{"formula": "monoclinic VTaO₄", "sg": "No. 14", "xc": "r²SCAN+D3(BJ)", "remark": "doubtful: it includes the strain energy of another functional's geometry", "formation enthalpy [eV atom⁻¹]": -2.94}
{"formula": "HfSn₂S₃Se₃", "case": "Sn_Se⁰ defect (next to 2 Hf and 1 Sn) in a sheet, periodic cell with 27 atoms", "xc": "DFT (PBEsol)", "calculated width of the largest electronic gap close to EF [eV]": 0.519, "calculated energy gap between occupied and unoccupied states [eV]": 0.140}
{"formula": "monoclinic Cd₂Zn₂Se₃Te", "sg": "No. 6", "xc": "CAM-B3LYP", "calculated width of the largest electronic gap close to EF [eV]": 4.034, "calculated energy gap between occupied and unoccupied states [eV]": 4.034}
{"formula": "rhombohedral Sc₄AgZn₂Al (101̄0)", "sg": "No. 166", "case": "4.1-Å-thick slab", "xc": "DFT (r2SCAN)", "surface energy [J m-2]": 1.50}
{"formula": "VW2Si6", "sg": "I4/mmm", "xc": "hybrid DFT (HSE06)", "remark": "doubtful: it includes the strain energy of another functional's geometry", "formation enthalpy [eV atom⁻¹]": -0.40}
{"formula": "monoclinic Ti₃TeSe₂", "sg": "No. 12", "xc": "r²SCAN+D3(BJ)", "average distance from Te to its 5 nearest neighbors [Å]": 2.797, "average distance from Se to its 5 nearest neighbors [Å]": 2.611}
{"formula": "triclinic NbSn₂S₅Se", "sg": "No. 1", "case": "In_Sn defect (next to 6 S), on 1 of 8 sublattice sites", "xc": "vdW-DF3-opt2", "electronic DOS in a window of about ±0.4 eV centered on the Fermi energy [states/eV per atom]": 0.239}
{"formula": "orthorhombic Mg₄Zn₃O₇", "sg": "No. 44", "case": "N_O defect (site 4 of 7), N doping level: 7.14%", "xc": "LC-ωPBE", "calculated energy gap between occupied and unoccupied states [eV]": 7.184, "net spin magnetisation per cell [μ_B]": 1, "largest local magnetic moment (spin contribution) [μ_B]": 0.611}
{"formula": "Cs2N3Br", "sg": "P4/mbm", "xc": "hybrid DFT (HSE06)", "lattice parameter a [Å]": 6.416, "c [Å]": 8.363, "ρ_calc [g/cm3]": 3.740, "mean nearest-neighbor separation [Å]": 2.318, "average distance from Br to its 18 nearest neighbors [Å]": 4.137}
{"formula": "KLaNb2O6", "sg": "I-42m", "case": "(100) surface, 11.3 Å film", "xc": "DFT (PBEsol)", "work function [eV]": 2.95}
{"formula": "tetragonal Fe₄NiAl₅", "sg": "No. 123", "xc": "DFT (PBEsol)", "remark": "without LO-TO splitting", "top zone-centre optical mode [1/cm]": 370}
{"formula": "monoclinic CsHgBrICl", "sg": "No. 11", "xc": "DFT (LDA)", "remark": "doubtful: it includes the strain energy of another functional's geometry", "CsHgBrI₂–CsHgBrCl₂ mixing energy (P21/m endmembers as reference) [meV atom⁻¹]": -1.974}
{"formula": "orthorhombic EuZn₂SiGe", "sg": "No. 63", "xc": "DFT (r2SCAN)", "electronic DOS in a window of about ±0.4 eV centered on the Fermi energy [states/eV per atom]": 0.500, "spin polarization ratio near the Fermi energy [%]": 55.56, "largest local magnetic moment (spin contribution) [μ_B]": 6.494}
{"formula": "orthorhombic cobalt phosphoselenide", "sg": "No. 29", "case": "As_P defect, on 1 of 8 sublattice sites", "xc": "DFT (r2SCAN)", "substitution energy [eV]": 0.35}
{"formula": "CaMnIrGe2", "sg": "I-4m2", "case": "Ni substituting for Ir, 11.1% Ni", "xc": "vdW-DF2", "electronic DOS in a window of about ±0.4 eV centered on the Fermi energy [states/eV per atom]": 0.543, "spin polarization ratio near the Fermi energy [%]": -27.92, "net spin magnetisation per cell [μ_B]": 21.12, "largest local magnetic moment (spin contribution) [μ_B]": 2.447}
{"formula": "trigonal HfPt₂S₃Se₃", "sg": "No. 156", "case": "Vac_Se⁰ defect (site 1 of 3), 36-atom host supercell, chemical potentials taken from the elemental phases", "xc": "HSE06+D3(BJ)", "remark": "doubtful: it includes the strain energy of another functional's geometry", "energy of formation [eV]": 2.72}